{"compound": "B2 VRu", "system": "(110) slab, thickness t = 4.2 Å", "method": "HSE", "remark": "doubtful: it includes the strain energy of another functional's geometry", "surface energy σ [J m-2]": 2.43}
{"compound": "GaAs (gallium monoarsenide)", "space_group": "P4₂/mnm", "system": "(100) slab, thickness t = 10.4 Å", "method": "r2SCAN+D3(BJ)", "surface energy σ [J m-2]": 0.59, "experiment": "GaAs (F-43m): surface energy = 0.87 J/m² ((110) face, fracture energy, fracture experiments)"}
{"compound": "BaScZn₂", "space_group": "P4/mmm", "system": "(110) slab, thickness t = 7.5 Å", "method": "PET-OMAD-S (machine-learned potential)", "surface energy σ [J m-2]": 0.55}
{"compound": "Ni₅CuAl₄", "space_group": "P4/mmm", "system": "(101) slab, thickness t = 11.3 Å", "method": "LDA", "remark": "doubtful: it includes the strain energy of another functional's geometry", "surface energy σ [J m-2]": 2.71}